Formula, Symmetry, Method, Electronic density of states near the Fermi level (within about 0.4 eV) [states/eV per atom]
GaRh3La2Si4, P-4m2, DFT (r2SCAN), 0.525